Calculated properties

We ran rev-vdW-DF2 on SiH2Cl2 on the Si-terminated tetragonal WSi2(112) surface at an initial O coverage of 12.9 atoms/nm² (simulation cell of 1.24 nm² in the surface plane) (remark: this method missed its lab check on clean surfaces; the surface itself rearranges; may include a further rebuilding of the surface) and found that its adsorption energy (negative if bound) is -0.51 eV and its change in adsorption energy from the clean surface (positive if weaker) is -0.12 eV.
When Pt_Zr in monoclinic ZrO2 [P2_1/c] (charge -1, spin 1/2, about C1 symmetry, nucleus: Pt with 6 O at 1.98 to 2.29 Å, part of the defect and with the most spin) is calculated with PBEsol on HSE06 geometries (remark: transition-metal guests' couplings missed their lab check; this charge is never the stable one; the orbital term is left out, and may be large), the axial ¹⁹⁵Pt hyperfine coupling b (A∥ = a + 2b) is 242 MHz.
When a Sb atom (in C6H18ClInSbSi2; bonded to 2 Si and In) of the adsorbed product of the step O-InCl2* + Sb(SiMe3)3 → O-InCl(Sb(SiMe3)2)* + SiMe3Cl (earlier: InCl3 monomer binds at O-H and loses Cl as HCl) on SiO2(101) (α-cristobalite, single SiOH: 4.9 nm⁻²) (adsorbate coverage of 0.61 per nm²) is calculated with r2SCAN ΔSCF on r2SCAN+rVV10 geometries (remark: its lab check passed, but had no case like this; its calibration, in a metal, may not carry over; the product may have lower forms; less sure, as electrons probably drifted into a level that the hole pulls down), the core-level Sb 3d5/2 binding energy (from the vacuum level of the adsorbate-free surface, calibrated to one measured line) is 533.57 eV.
We ran LDA on r2SCAN+rVV10 geometries on a slab model of the tetragonal Hf0.5Zr0.5O2 (101) surface (P42/nmc, free-standing, 6 cation layers) (indexed on a 3.6 × 3.6 × 5.2 Å cell, Hf and Zr in alternate planes, with 2 H2O taken up on each face, doped with 1 Sr for Hf and 1 O vacancy per 45 Å² cell, dopants in the middle layers) (remark: not checked against measurements; sensitive to the arrangement of H; its sign can depend on which middle layer the dopants took) and found that its change on doping in the vacuum-level step (face with the higher vacuum level before doping minus face with the lower vacuum level before doping) is -0.05 eV.
When the H_i–S_As center in zinc-blende GaAs (charge +1, spin 1/2, about C3v symmetry, nucleus: H with 1 S at 1.60 Å and 1 Ga at 1.76 Å, part of the defect, 1.6 Å from the atom with the most spin) is calculated with PBEsol on HSE06 geometries (remark: this charge is never the stable one), the isotropic ¹H hyperfine coupling a is 179 MHz, the axial ¹H hyperfine coupling b (A∥ = a + 2b) is 14.6 MHz and the net spin on the atom (in its Voronoi cell) is 0.218 electrons.
We ran a mean-field microkinetic model on optB88-vdW//rev-vdW-DF2 (worse than guessing on published processes) on the Co(acac)3/Si3H8 thermal ALD process for CoSi2 on CoSi2(110) with mixed Co/Si termination (doses: 10 Pa for 2 s then 100 Pa for 10 s, with 5 s purges, acac: acetylacetonate) (remark: this model missed its lab check; the model has no sink for the precursor's carbon, so any that stays limits growth; no growth of CoSi2, with solid C favoured; that may be false, as this functional puts deposition too far uphill) and found that its net Co growth per cycle (100 °C) is 0.00 atoms/nm², its net Si growth per cycle (100 °C) is 0.00 atoms/nm², its net Co growth per cycle (200 °C) is 0.00 atoms/nm², its net Si growth per cycle (200 °C) is 0.00 atoms/nm², its net Co growth per cycle (300 °C) is 0.00 atoms/nm² and its net Si growth per cycle (300 °C) is 0.00 atoms/nm².
When an O atom (neighbours Zn at 1.94 Å (which has 5 O), Zn at 1.94 Å (4 O), In at 2.15 Å (6 O), In at 2.28 Å (5 O)) in non-crystalline In–Ga–Zn oxide with [In]:[Ga]:[Zn] = 2:1:3 (defect-free, melt-quenched sample 4) is calculated with r2SCAN meta-GGA (remark: not checked against measurements; a learned potential made the glass), the initial-state O 1s binding-energy shift (relative to its element's mean in the defect-free film) is -0.06 eV.
When the aqueous cleavage of the Si-O bond of SiF3-OHf(OH)3 (a cluster model of a silicate of Hf) by HF (3 further explicit waters, etchant at 1 mol/L, associative path) is calculated with ωB97M-V/SMD//B3LYP-D4 (remark: this method missed its lab check; includes the metal's uptake of water; the metal may hold too few waters; forms with a further bridge, which can be much lower, were left out), the Gibbs energy of the reactant complex relative to the separated reactants (25 °C) is -55.4 kJ/mol, the Gibbs energy of the first transition state relative to the separated reactants (Si-F forms, 25 °C) is -46.7 kJ/mol, the Gibbs energy of the first intermediate relative to the separated reactants (adduct, 25 °C) is -73.1 kJ/mol, the Gibbs energy of the second transition state relative to the separated reactants (2 H transfers, 25 °C) is -29.8 kJ/mol, the Gibbs energy of the second intermediate relative to the separated reactants (adduct, 25 °C) is -50.5 kJ/mol and the Gibbs energy of the third transition state relative to the separated reactants (Si-O forms, 25 °C) is -35.9 kJ/mol.
We ran HSE06 on r2SCAN geometries on an In atom (bonded to 6 O; 2.99 Å from the defect) at interstitial H (charge +1; as a hydroxyl; nearest metals In at 2.7 Å, Zn at 2.7 Å, Zn at 2.8 Å, In at 2.8 Å and In at 2.9 Å) in non-crystalline In–Ga–Zn oxide with [In]:[Ga]:[Zn] = 4:1:1 (remark: such values missed their lab check, which had only other elements; a learned potential made the glass) and found that its quadrupole coupling C_Q of ¹¹⁵In is -253 MHz.
When an O atom (bonded to 2 Ta at 1.87 to 1.92 Å with an angle of 157°; 3.4 Å from the defect's centre; 5.2 Å into the amorphous Ta2O5 from the electrode's outer plane) at N on O's site (2.0 Å into the amorphous Ta2O5 from the electrode's outer plane) in a stack of amorphous Ta2O5 layer between (001)-oriented TiN electrodes with an additional 5.2 oxygen atoms per square nanometre is calculated with PBEsol ΔSCF on r2SCAN geometries (remark: atoms' shifts narrowly missed their lab check; one small model of the interface), the core-level O 1s binding-energy shift (relative to the same atom without the defect) is -0.23 eV, the initial-state part of the O 1s shift (relative to the same atom without the defect) is -0.18 eV and the final-state (screening) part of the O 1s shift (relative to the same atom without the defect) is -0.05 eV.
When a Ga atom (bonded to 5 O; to 4 O without the defect; 3.77 Å from the defect) at interstitial H (charge -1; as H on metal; nearest metals Ga at 1.5 Å, In at 2.5 Å, Ga at 2.6 Å, Ga at 3.1 Å and In at 3.4 Å) in amorphous In-Ga-O with In:Ga = 2:1 is calculated with HSE06 on r2SCAN geometries (remark: such values missed their lab check; a learned potential made the glass; usually not the lowest form at this charge; includes a lasting rearrangement of the glass), the quadrupole coupling C_Q of ⁷¹Ga is 19.2 MHz.
When the etch reaction SnF4(s) + 2 C2H6(g) → SnF2(C2H5)2(g) + 2 HF(g) of bulk SnF4 [I4/mmm] is calculated with rev-vdW-DF2//r2SCAN+rVV10 (remark: only r2SCAN+rVV10 has a lab check's verdict), the overall reaction energy per atom removed is 2.36 eV.
We ran HSE06 hybrid DFT on the Cu_i–Si_Hf center in monoclinic HfO2 [P2_1/c] (charge +2, spin 1/2, about C1 symmetry, nucleus: Hf with 7 O at 2.04 to 2.26 Å, 3.97 Å from the atom with the most spin) (remark: hardly checked against measurements for such a metal; the isotropic part lacks core polarization) and found that its isotropic ¹⁷⁷Hf hyperfine coupling a is 2.72 MHz and its axial ¹⁷⁷Hf hyperfine coupling b (A∥ = a + 2b) is 0.77 MHz.
We ran DD-RSH-CAM on Au_Ti in tetragonal perovskite BaTiO3 (remark: the perfect host is probably unstable at 0 K) and found that its distance from the Au atom to its nearest neighbour, O (charge +1) is 1.94 Å, its displacement of the Au atom from the lattice site (charge +1) is 0.21 Å, its distance from the Au atom to its nearest neighbour, O (charge -1) is 2.01 Å, its displacement of the Au atom from the lattice site (charge -1) is 0.12 Å, its distance from the Au atom to its nearest neighbour, O (charge -2) is 2.15 Å and its displacement of the Au atom from the lattice site (charge -2) is 0.11 Å.
We ran r2SCAN meta-GGA on an K atom inserted into amorphous TiB2 (inserted into the largest voids, then relaxed, average over sites) (remark: a learned potential made the glass) and found that its Bader charge of K (at rest) is 0.57 e, its Bader volume of K (at rest) is 13.1 Å³, its magnetic moment of K (at rest) is 0 μB and its distance from K to its nearest atom (at rest) is 2.44 Å.
We ran r2SCAN meta-GGA on an O atom (bonded to 3 Ga; 2.70 Å from the defect) at interstitial H (charge -1; as a hydroxyl; nearest metals Ga at 2.4 Å, In at 2.8 Å, Ga at 2.9 Å, Ga at 3.1 Å and Ga at 3.4 Å) in amorphous In-Ga-O with In:Ga = 1:2 (remark: such values missed their lab check; a learned potential made the glass; metals trap two of the electrons, and in HSE06 such forms are almost never as stable as charge +1) and found that its quadrupole coupling C_Q of ¹⁷O is 5.39 MHz and its field-gradient asymmetry η is 0.34.
When a Zn atom (bonded to 4 O; 3.09 Å from the defect) at interstitial H (charge +1; as a hydroxyl; nearest metals Zn at 2.5 Å, Zn at 2.5 Å, Zn at 2.5 Å, Zn at 2.8 Å and Zn at 2.8 Å) in amorphous Ga-Zn-O with Ga:Zn = 1:2 is calculated with r2SCAN meta-GGA (remark: such values missed their lab check; a learned potential made the glass; the sign means little, as η is near 1), the quadrupole coupling C_Q of ⁶⁷Zn is 28.3 MHz and the field-gradient asymmetry η is 0.96.
When the gas-phase oxygen transfer IrCl(CO)3 + N2O → IrOCl(CO)3 + N2 is calculated with transition-state theory with Eckart tunneling on CCSD(T)//ωB97X-D3(BJ) (remark: the same calculation in ωB97M-V missed its lab check on rates; part of the path wasn't followed, so the barrier may be higher; a far lower saddle may exist; its basis overbinds saddles with such heavy atoms, so the barrier is probably too low), the log10 of the rate constant in cm³ molecule⁻¹ s⁻¹ (100 °C, high-pressure limit) is -37.9, the log10 of the rate constant in cm³ molecule⁻¹ s⁻¹ (200 °C, high-pressure limit) is -32.6, the log10 of the rate constant in cm³ molecule⁻¹ s⁻¹ (300 °C, high-pressure limit) is -29.1 and the log10 of the rate constant in cm³ molecule⁻¹ s⁻¹ (400 °C, high-pressure limit) is -26.6.
When Sn_i in V2AlC [P6_3/mmc] is calculated with optB86b-vdW on r2SCAN geometries (remark: not checked against measurements; it pushes an atom of Al off its site), the solution energy (against bulk Sn) is 3.96 eV.
When the removal of one surface atom as H2O(g) on (0001) surface of fluorinated α-Al2O3, 15.3 bridging fluorine atoms per nm², with a further 4.4 HF per nm² adsorbed (lateral cell area of 1.37 nm²) is calculated with r2SCAN+rVV10 (remark: not checked against measurements; a rebuilt layer, which a real surface needn't reach; an upper bound), the removal energy (at the easiest site found, with any ligands taken from the surface) is 1.66 eV.
We ran HSE06 hybrid DFT on the Y_Zr–F_O center in zircon (ZrSiO4) (charge +1, spin 1/2, about C1 symmetry, nucleus: O with 1 Si at 1.60 Å, 1 Zr at 2.21 Å and 1 Y at 2.33 Å, 2.53 Å from the atom with the most spin) and found that its net p spin on the atom (in its PAW sphere) is 0.049 electrons.
When Ga on P's site in zinc-blende GaP [F-43m] (charge -1, spin 1/2, about Cs symmetry, nucleus: Ga with 4 P at 2.36 Å, 6.01 Å from the atom with the most spin, mean of 2 alike) is calculated with HSE06 hybrid DFT, the net spin on the atom (in its Voronoi cell) is 0.017 electrons, the net s spin on the atom (in its PAW sphere) is 0.003 electrons, the net p spin on the atom (in its PAW sphere) is 0.011 electrons and the net d spin on the atom (in its PAW sphere) is 0.004 electrons.
When an individual H atom on the (110) surface of V is calculated with DFT (PBEsol), the distance to the nearest V atom (at the easiest hop's saddle) is 1.80 Å, the height above the clean surface's outermost atom (at the easiest hop's saddle) is 1.24 Å, the Bader charge (at the easiest hop's saddle) is -0.53 e and the magnitude of its Hirshfeld spin moment (at the easiest hop's saddle) is 0.00 μB.
We ran transition-state theory with Eckart tunneling on r2SCAN-D4//ωB97X-D3(BJ) on the gas-phase oxidative addition Rh[MeNC(Me)NMe](CO)2 + Cl2 → Rh[MeNC(Me)NMe]Cl2(CO)2 (Me-amd: N,N'-dimethylacetamidinate) (remark: the same calculation in ωB97M-V missed its lab check on rates; spin-contaminated; may be far slower at low pressure) and found that its log10 of the rate constant in cm³ molecule⁻¹ s⁻¹ (100 °C, high-pressure limit) is -14.7, its log10 of the rate constant in cm³ molecule⁻¹ s⁻¹ (200 °C, high-pressure limit) is -14.4, its log10 of the rate constant in cm³ molecule⁻¹ s⁻¹ (300 °C, high-pressure limit) is -14.3 and its log10 of the rate constant in cm³ molecule⁻¹ s⁻¹ (400 °C, high-pressure limit) is -14.1.
When S on N's site next to a vacancy of Al in wurtzite AlN [P63mc] (in its lowest form at each charge) is calculated with r2SCAN meta-GGA (remark: not checked against measurements), the lowest principal value of the elastic dipole (positive if it expands the crystal) (charge 0) is 10.3 eV, the middle principal value of the elastic dipole (positive if it expands the crystal) (charge 0) is 14.1 eV and the highest principal value of the elastic dipole (positive if it expands the crystal) (charge 0) is 16.9 eV.
We ran DFT-LDA on perovskite CaTiO3 with 1 Ga_Ti and 1 Ta_Ti substitutions in 8 formula units (most stable configuration found, fully relaxed, P1 symmetry, pseudocubic a ≤ b ≤ c) (remark: the same calculation in PBEsol on the r2SCAN+rVV10 structure missed its lab check) and found that its optical permittivity along a is 5.80, its optical permittivity along b is 5.86 and its optical permittivity along c is 5.80.
We ran PBE0-D3(BJ) on r2SCAN+rVV10 geometries on the reaction Nb-O + H2S → Nb-SH + H-O of one molecule with one Nb-O bond in Nb2O5 in non-crystalline form (averaged over 3 representative bonds) (remark: the same calculation in r2SCAN+rVV10 missed its lab check on reaction energies; a learned potential made the glass; the search is unsure in glasses with a metal; many such bonds gave no path; at some sites the attacked bond doesn't fully break) and found that its reaction energy (from the free gas and the empty glass, negative if favourable) is 0.60 eV.
We ran TASK on a V_O carrying 2 extra H atoms near the Al2O3 interface with cation-terminated In0.5Ga0.5As(001) (0.1 Å from interface 1 into the In0.5Ga0.5As, whose upper (001) face is cation-terminated and abuts Al2O3) (remark: one site in one model; a metastable level in HSE06; the passivant doesn't stay bonded at the defect; the same calculation in HSE06 missed its lab check) and found that its transition level above valence band of In0.5Ga0.5As (+4/+3) is 0.10 eV.
We ran RPBE//rev-vdW-DF2 on the reaction SiCl4* → SiCl3* + Cl* on Si-terminated NbSi2(10-12) precovered with 3.3 N(CH3)2 per nm² (1.53 nm² cell) (remark: the search may have missed a lower arrangement of the layer; the reactant is unbound in this method, so this means little) and found that its activation barrier from the adsorbed reactant is 1.77 eV.
When the etch step (*Ge)GeHCl2 + H2O(g) → *GeH + GeHCl2(OH)(g) (H2O breaking the last Ge-Ge back bond) on Ge(111) with a monolayer of H (one on each outermost Ge atom) (periodic slab with a lateral area of 1.25 nm²) is calculated with rev-vdW-DF2//r2SCAN+rVV10 (remark: not checked against measurements), the adsorption energy before reaction (negative if bound) is -0.24 eV, the reaction energy (from the separated reactants to the separated products) is 0.53 eV, the reaction energy (from the separated reactants to the adsorbed products, before desorption) is 0.30 eV and the desorption energy of the gaseous product is 0.23 eV.
We ran RPBE//rev-vdW-DF2 on Si3H8* → SiH3SiHSiH3* + H* on Si-terminated PtSi(011) (b < a < c) with 15.8 Si nm⁻² preadsorbed (simulation cell of 1.58 nm² in the surface plane) (remark: the surface itself rearranges; the search may have missed a lower arrangement of the layer) and found that its energy of the transition state relative to the gas-phase reactant is 1.01 eV and its energy of the transition state less that on the clean surface, both relative to the gas is 0.52 eV.
We ran harmonic transition-state theory on r2SCAN+rVV10//rev-vdW-DF2 on the reaction Ru(acac)2(CO)2* → Ru(CH3C(O)CHC(CH2)O)(acac)(CO)2* + H* on Ru(0001) predosed with 5.0 O per nm² (1.59 nm² cell, acac: acetylacetonate) (remark: the same calculation in rev-vdW-DF2 missed its lab check on clean surfaces' barriers; any barrier to entering the layer is left out; may be too fast, as any rise to the separated fragments isn't counted) and found that its log10 of the reaction probability per collision from the gas (300 °C, if the layer doesn't block it) is 0.0.